Calculated properties

| formula | space group | case | functional | remark | result | experiment |
|---|---|---|---|---|---|---|
| K2Pb2Si2O7 | P-3 | - | DFT (PBEsol) | - | mean high-frequency relative permittivity 3.501; directionally averaged long-wavelength refractive index 1.871; birefringence n∥ − n⊥ relative to the optic axis -0.196 | K2Pb2Si2O7 (hexagonal): refractive index 1.93 (at 589 nm, in the basal plane) |
| ScTaS6 | Pm | atomically thin sheet, 1 layer thick | r2SCAN+D3(BJ) | - | average nearest-neighbour interatomic distance 2.283 angstrom; vertical height h between the lowest and highest atoms 5.979 angstrom; a-axis lattice constant 3.438 angstrom; unit-cell parameter b 5.065 angstrom | - |
| ordered Hf0.5Zr0.5GeO4 | I-4 | neutral Zr-on-Ge antisite defect (ZrGe) (site 2 of 2), 24-atom supercell, elemental reference states | r2SCAN meta-GGA | doubtful: it includes the strain energy of another functional's geometry | E_f -4.93 eV | - |
| NaBiS2 | R-3m | (11-20) surface, 16.1 Å film | revPBE+D3(BJ) | - | electron affinity χ 3.14 eV | - |
| InGaAlSb3 (100) | Imm2 | 6.6 Å thick film | PBE+D3 | doubtful | E_vac − EF 4.48 eV | - |
| NiAs-type nickel selenide | - | Ni-site In (InNi), substitution level 1/16 | DFT-LDA | doubtful | substitution energy 1.02 eV | - |
| TiAgZn3P4 | P-43m | neutral Ti monovacancy (VTi), 36-atom supercell, elemental reference states | DFT (PBE) | - | E_f 4.41 eV | - |
| rock-salt lanthanum antimonide (110) | Fm-3m | 4.6 Å thick film | MACE-MPA-0 (machine-learned potential) | - | γ_surf 0.80 J m-2 | - |
| CaHfIrZn | F-43m | neutral Ir-on-Zn antisite, 32-atom cell, from the pure elements | DFT-LDA | doubtful: it includes the strain energy of another functional's geometry | E_f -1.07 eV | - |
| Sr2MnO4 | I4/mmm | neutral O interstitial, 28-atom cell | DFT (PBEsol) | - | total spin magnetic moment of the cell 0.000 Bohr magnetons; maximum atom-resolved spin moment 2.241 Bohr magnetons | - |
| ordered NaTa0.5Nb0.5O3 | P4/mmm | - | AM05 | - | atomic volume 12.4 Å3/atom | - |
| LiFeO2 | I41/amd | (001) surface, 4.1 Å film | DFT (PBEsol) | - | DOS within ~0.2 eV of EF 0.370 states/eV per atom; spin polarization near the Fermi level -33.32 %; maximum atom-resolved spin moment 3.457 Bohr magnetons | - |
| InGaO3 (0001) | R-3 | 14.1 Å thick film | vdW-DF-C09 | doubtful: it includes the strain energy of another functional's geometry | γ_surf 1.46 J m-2 | - |
| CdZnSe2 | P3m1 | (11-20) surface, 6.2 Å film | DFT (PBEsol) | - | γ_surf 0.33 J m-2 | - |
| SiGeCOS | Cc | - | r2SCAN0 | doubtful: it includes the strain energy of another functional's geometry | excess enthalpy over a mechanical mixture of Cc Ge2COS and Cc Si2COS 5.965 meV atom⁻¹ | - |
| TiNbAl6 | C2/m | neutral Al monovacancy (VAl) (next to 8 Al, 2 Nb and 2 Ti), 24-atom supercell | DFT-LDA | - | DOS within ~0.4 eV of EF 0.485 states/eV per atom | - |
| Rb2TeSe4 | C2/m | Te-site Nb (NbTe), doped with 16.7% niobium | r2SCAN meta-GGA | - | average nearest-neighbor distance at the 4-coordinate dopant site 2.514 angstrom; relative change in volume per atom 2.309 % | - |
| ordered CdSe0.25S0.75 | P-43m | - | r2SCAN meta-GGA | - | highest Γ-point phonon frequency of the simulation cell 277.8 cm⁻¹; excess enthalpy over a mechanical mixture of F-43m CdS and F-43m CdSe 4.411 meV atom⁻¹ | - |
| SnSi2GeO8 | P1 | - | DFT (PBEsol) | doubtful: two programs disagree under PBEsol | polycrystalline Poisson's ratio ν (Hill average) -0.044; polycrystalline P-wave velocity 3.484 km/s; polycrystalline transverse sound velocity 2.515 km/s; θD from the mean sound velocity 325.0 K | - |
| HfSe2 | P63/mmc | - | PBE+D3(BJ) | - | atomic volume 24.2 Å3/atom | - |
| TiNbSi4 | F222 | - | revPBE | - | DOS within ~0.2 eV of EF 0.255 states/eV per atom | - |
| WRuN | P4/nmm | - | r2SCAN+rVV10 | - | atomic volume 11.4 Å3/atom | - |
| tungsten diarsenide (WAs2) | C2/m | (100) surface plane, 7.9 Å thick film | DFT (PBEsol) | - | DOS within ~0.2 eV of EF 0.638 states/eV per atom | - |
| ordered HgS0.5Se0.5 (010) | Cm | 4.3 Å thick film | DFT (PBE) | doubtful: it includes the strain energy of another functional's geometry | γ_surf 0.07 J m-2 | - |